Calculated properties

Formula; System; Functional; Remark; Fault energy per unit area [mJ/m²]
(111) intrinsic stacking fault in a random fcc Au0.917Sn0.083 alloy; unsegregated; r2SCAN; this method missed its lab check; -5.5